Q: What does r2SCAN+D3(BJ) give for TiSe2 [P6_3mc, No. 186]?
A: The density of states within about 0.2 eV of the Fermi energy is 0.269 states/eV per atom.

Q: What does r2SCAN+rVV10 give for MgFeF6 [R-3, No. 148]?
A: The density of states within about 0.2 eV of the Fermi energy is 0.637 states/eV per atom, the DOS spin polarization near E_F is 100 % and the maximum local spin moment is 3.388 Bohr magnetons.

Q: What does PBEsol give for LuRu2 [Fd-3m, No. 227]?
A: The density of states within about 0.2 eV of the Fermi energy is 1.126 states/eV per atom, the Drude plasma energy ħω_p averaged over directions is 3.960 eV and the orientation-averaged ρλ product is 11.69 10⁻¹⁶ Ω m².

Q: What does MS1 give for Cu2As [Fm-3m] (on the lattice of Rh2As)?
A: The density of states within about 0.2 eV of the Fermi energy is 0.380 states/eV per atom and the mean Fermi speed is 8.250 10⁵ m/s.